Crystal	Symmetry	Case	Method	Remark	Result
monoclinic AuBi₂	C2/c	(100) surface	RPBE	relaxed again to a volume 9% larger than its try's	*COOH adsorption energy ΔE from RPBE 0.27 eV; *HCOO adsorption energy ΔE from RPBE -0.27 eV; RPBE adsorption energy difference (COOH minus HCOO) 0.536 eV
hexagonal PtCd₂In	P6₃/mmc	-	RPBE	−0.45 eV on another face	*COOH adsorption energy ΔE from RPBE -0.19 eV
spinel zinc chromite	-	(100) surface	RPBE	-	*COOH adsorption energy ΔE from RPBE -0.66 eV; *HCOO adsorption energy ΔE from RPBE -1.97 eV; RPBE adsorption energy difference (COOH minus HCOO) 1.308 eV
Sc2Te	P4/nmm	(001) surface, slab: large	RPBE	-	*COOH adsorption energy ΔE from RPBE -1.46 eV; *HCOO adsorption energy ΔE from RPBE -3.12 eV; RPBE adsorption energy difference (COOH minus HCOO) 1.652 eV
rhombohedral Fe₇Al₃	R3̄m	(0001) surface, slab: large	RPBE	-	*COOH adsorption energy ΔE from RPBE -1.05 eV; *HCOO adsorption energy ΔE from RPBE -2.06 eV; RPBE adsorption energy difference (COOH minus HCOO) 1.009 eV
orthorhombic SmCu₆In₆	Immm	-	RPBE	−1.16 eV on another face	*COOH adsorption energy ΔE from RPBE -0.29 eV
fcc iron	-	(111) surface	RPBE	-	*COOH adsorption energy ΔE from RPBE -0.87 eV; *HCOO adsorption energy ΔE from RPBE -1.30 eV; RPBE adsorption energy difference (COOH minus HCOO) 0.437 eV
La2Ag5Al5	Pmmm	-	RPBE	-	*COOH adsorption energy ΔE from RPBE -1.40 eV; *HCOO adsorption energy ΔE from RPBE -2.85 eV; RPBE adsorption energy difference (COOH minus HCOO) 1.454 eV
hexagonal Re₃Co	P6₃/mmc	(0001) surface	RPBE	-	*COOH adsorption energy ΔE from RPBE -1.20 eV; *HCOO adsorption energy ΔE from RPBE -1.63 eV; RPBE adsorption energy difference (COOH minus HCOO) 0.429 eV
Fe8Al3	C2/m	(51-1) surface, slab: large	RPBE	-	*COOH adsorption energy ΔE from RPBE -0.99 eV; *HCOO adsorption energy ΔE from RPBE -1.35 eV; RPBE adsorption energy difference (COOH minus HCOO) 0.361 eV
chalcopyrite AuInTe₂	-	(101) surface, slab: large	RPBE	relaxed again to a volume 9% larger than its try's	*COOH adsorption energy ΔE from RPBE 0.50 eV; *HCOO adsorption energy ΔE from RPBE -0.31 eV; RPBE adsorption energy difference (COOH minus HCOO) 0.808 eV
Sr3Sn5	Cmcm	(101) surface, slab: large	RPBE	-	*COOH adsorption energy ΔE from RPBE -1.01 eV; *HCOO adsorption energy ΔE from RPBE -2.73 eV; RPBE adsorption energy difference (COOH minus HCOO) 1.714 eV